Crystal	Symmetry	System	Method	Remark	Work function φ [eV]
PtAl2	-	(311) film, about 7 Å thick	HISS	-	4.5
(010)-oriented La2CoAg surface	P2_1/m	slab thickness = 11.1 Å	LDA	-	2.9
(100)-oriented CoPdNi2 surface	I-4m2	slab thickness = 8.9 Å	r2SCAN	-	4.8
V4AuAsN2	P-6m2	(11-20) surface, 7.5 Å film	r2SCAN+SOC	-	4.4
(100)-oriented YPt3As surface	I4mm	slab thickness = 6.0 Å	r2SCAN	-	4.4
(001)-oriented RuPS surface	P2_1/c	slab thickness = 8.1 Å	PBEsol	-	5.0
(100)-oriented In3BiSe surface	P2_1/m	slab thickness = 19.5 Å	HSE06	-	4.5
(100)-oriented YRhBi2 surface	P4/nmm	slab thickness = 4.5 Å	r2SCAN	-	4.1
BaAgZn2	R-3m	(11-20) surface, 6.7 Å film	r2SCAN	-	3.0
Mn2Bi3	-	(0001) film, about 9 Å thick, with Re for the outermost Mn	AM05	-	3.5
(010)-oriented Ag2Al surface	Cm	slab thickness = 4.4 Å	HISS	-	4.4
(100)-oriented Ta5Ru surface	C2/m	slab thickness = 9.7 Å	r2SCAN	-	4.0
(010)-oriented Sr2Cu surface	C2/m	slab thickness = 6.4 Å	r2SCAN	-	2.8
(010)-oriented Y2Hf2N3 surface	C2/m	slab thickness = 8.4 Å	HSE06	-	2.9
(100)-oriented Ag4Al surface	I4/m	slab thickness = 9.5 Å	r2SCAN+D4	-	4.0
La3RhAl3Sn2	P-62m	(10-10) surface, 6.4 Å film	optPBE-vdW	-	3.5
(100)-oriented IrPt surface	P4/nmm	slab thickness = 8.2 Å	vdW-DF	-	5.1
Mg2Pd4AuBi	R-3m	(11-20) surface, 6.8 Å film	PBEsol	-	4.5
(100)-oriented Cr4Ga surface	I4/m	slab thickness = 9.5 Å	r2SCAN	doubtful	4.0
PdCu2Al	F-43m	(110) surface, 4.2 Å film	vdW-DF-cx	-	4.8
WReTe4	P-1	ultrathin sheet, number of layers: 1	rev-vdW-DF2	-	4.6
(110)-oriented inverse Heusler Fe2CoAl surface	-	slab thickness = 6.0 Å	r2SCAN	-	4.8
(001)-oriented BaIr2 surface	P4_332	slab thickness = 6.7 Å	LDA	-	2.7
TaGa2Al	-	(100)-oriented slab, film thickness ca. 11 Å, Miller indices {110} in the underlying tetragonal lattice, Sn substitution at the outermost Al positions	PBEsol	-	4.5
(11-20)-oriented ordered Ga0.5Al0.5Bi surface	R3m	slab thickness = 6.7 Å	N12	doubtful	4.1
(11-20)-oriented SrAgCu surface	P-6m2	slab thickness = 6.7 Å	r2SCAN	-	3.2
(100)-oriented Pd3Cu7 surface	C2/m	slab thickness = 19.3 Å	PBEsol	-	4.5
(100)-oriented Ni4ZnAl surface	C2/m	slab thickness = 7.6 Å	r2SCAN	-	4.6
(001)-oriented CrCuAl surface	P4/nmm	slab thickness = 8.4 Å	PBEsol	-	4.9
TiHfCN	P4/mmm	(110) surface, 8.8 Å film	PBEsol	-	3.2
(100)-oriented LaFeSi3 surface	I4mm	slab thickness = 6.2 Å	PBEsol	-	3.9
TiNi2Cu	Pmmn	(100) surface, 8.3 Å film	HSE12s	-	4.4